GW (G0W0 from PBE) run on Tl3AsS3 [R3m], -1% biaxial strain in the (11-20) plane finished: calculated direct band gap = 1.209 eV
GW (G0W0 from PBE) run on ordered SnS1.5Se0.5 [Cm, #8], (100)-plane biaxial strain: +1.5% finished: calculated direct band gap = 1.673 eV
GGA-PBEsol run on cubic TiBaO3 [Pm-3m, #221], (001)-plane biaxial strain: +1% finished: calculated direct band gap = 1.777 eV [lab value: unstrained TiBaO3 (Pm-3m): band gap 3.41 eV (thermal gap from high-temperature equilibrium conductivity (above 600 C), conductivity minimum vs PO2)]
HSE06@PBE run on ordered GaTe0.25Se0.25S0.5 [P3m1, #156] finished: calculated direct band gap = 0.855 eV